DFT results

| Crystal | System | Functional | Remark | Result |
|---|---|---|---|---|
| Ge at the Σ5 symmetric tilt grain boundary on the (310) plane with [001] tilt axis in fcc Rh | one impurity atom per 0.91 nm² | r2SCAN | not checked against measurements | ΔE_seg,FS from substitutional bulk Rh, solute in as-cleaved position, negative if bound -1.50 eV |
| W at the coincidence interface of Rh(111) with bcc Ta(110) | 1 solute per 0.75 nm², 6:5 surface unit cell match, twist angle 19.5°, Ta strain -0.4% and -2.4% | r2SCAN | not checked against measurements; an idealized interface, with no sites tried inside the Ta; the host has moments that may be an artifact; the conductor would break within itself first | surface segregation energy E_seg^surf relative to substitution in bulk Rh, solute on the Rh fracture surface (negative if bound) -0.40 eV |
| Si at the coincidence interface of Rh(111) with O-terminated α-quartz SiO2(0001) | one solute atom per 0.81 nm², matched at 13:4 surface cells, rotated by 13.9°, SiO2 strained by -1.5% and -1.5% | r2SCAN | not checked against measurements; an idealized interface, with no sites tried inside the SiO2; may depend strongly on the coverage; the host has moments that may be an artifact; the fracture surfaces are metastable; the bare oxygen-rich face may have a lower form | surface segregation energy E_seg^surf relative to substitution in bulk Rh, solute on the Rh fracture surface (negative if bound) -1.27 eV |